First-principles data

Mg2CoSn (P63/mmc) / MACE-MPA-0 (machine-learned potential) / frequency of the lowest Γ-point optical mode (negative values denote imaginary frequencies) 80.66 cm⁻¹
trigonal SrAl₂Ge₂O₈ (#147) / DFT-PBEsol / frequency of the lowest Γ-point optical mode (negative values denote imaginary frequencies) 84.06 cm⁻¹ / average ε_∞ 2.817 / direction-averaged n(0) 1.678 / Δn (n_e − n_o) 0.001